Computed values

PBEsol+U gives BeAg2TiO4 (space group I-42m) (remark: doubtful) an orientationally averaged effective hole mass (harmonic average) of 2.044 m_0.